DFT results

Compound  Symmetry  System  Method  Remark  Result
Ga2PSb  P3m1  (11-20) surface, 10.2 Å film  HSE12+SOC  -  ionization energy 5.14 eV
(110) Mn$_{2}$WSi surface  Fm$\bar{3}$m  10.1 Å film  HSE06  -  density of states within about 0.2 eV of the Fermi level 0.220 states/eV per atom; spin polarisation near the Fermi level -1.00 %; largest spin moment on one atom 3.233 μB
BaGa2O4  Cc  Al substituting for Ga (site 1 of 2), 1 in 8  optB88-vdW  doubtful: it includes the strain energy of another functional's geometry  substitution energy -3.02 eV
Pt2BiSb  P-6m2  neutral Sb vacancy, 32-atom cell  HSE06  -  density of states within about 0.4 eV of the Fermi level 0.413 states/eV per atom
SnCuPd$_{2}$  P4/mmm  neutral vacant palladium site (next to 4 Cu, 4 Pd and 4 Sn), 32-atom cell  vdW-DF-cx  -  density of states within about 0.4 eV of the Fermi level 0.474 states/eV per atom
Rh$_{2}$Sc$_{3}$Mg$_{3}$  P$\bar{6}$2m  neutral scandium on the magnesium site, 24-atom cell  r2SCAN  -  density of states within about 0.4 eV of the Fermi level 0.724 states/eV per atom
Ti$_{2}$Te  I4/mmm  neutral vacant titanium site, 27-atom cell  r2SCAN  -  mean outward shift of the defect site's first shell of neighbours 0.011 Å; largest shift of a host atom 0.139 Å
Al$_{2}$PdZr$_{2}$  P4/mbm  -  EAM (force field)  without LO-TO splitting  highest zone-center phonon frequency 330 cm-1
L12 InPt$_{3}$  -  substitutional tantalum on the indium site, 1 in 8  HSE06  -  substitution energy -2.41 eV
PuK$_{2}$Cl$_{6}$  C2/m  -  LC-ωPBE  -  calculated widest gap near the Fermi level 8.940 eV; calculated gap between filled and empty levels 8.940 eV; largest spin moment on one atom 3.917 μB
Y$_{2}$SrF$_{8}$  C2  -  HSE06  -  lattice constant a 13.13 Å; lattice constant b 4.219 Å; lattice constant c 5.620 Å
(010) Al$_{2}$Ga$_{3}$P$_{2}$Sb$_{3}$ surface  Cm  6.2 Å film  N12-SX  -  calculated band gap 0.65 eV
(010) Mo$_{2}$P$_{3}$As surface  Cm  4.7 Å film  LDA  -  density of states within about 0.2 eV of the Fermi level 0.662 states/eV per atom
(10$\bar{1}$0) Al$_{3}$Cu$_{3}$Ni$_{2}$ surface  P$\bar{6}$2m  11.2 Å film  HSE06  -  calculated band gap 0.00 eV
Hf4TaN4  I4/m  (001) surface, 9.1 Å film  WC  -  density of states within about 0.2 eV of the Fermi level 0.324 states/eV per atom
Ta2VFe3  P63/mmc  (10-10) surface, 8.4 Å film  PBEsol  -  density of states within about 0.2 eV of the Fermi level 1.394 states/eV per atom; spin polarisation near the Fermi level -13.91 %; largest spin moment on one atom 1.906 μB